DFT results

Task: estimate the r2SCAN+rVV10//rev-vdW-DF2 result for the reaction Mo(C6H6)2* → Mo(cyclo[CCHCHCHCHCH])(C6H6)* + H* on Mo(110) precovered with 11.4 O per nm² (simulation cell of 1.75 nm² in the surface plane) (remark: the same calculation in rev-vdW-DF2 missed its lab check on clean surfaces' barriers; the layer rearranges into a higher form than its reference, and a lower one may exist; the layer has a lower arrangement that the search missed; the barrier may be too high, as the path starts above the reactants' lowest state).
Answer: reverse activation barrier from the separately adsorbed products 2.88 eV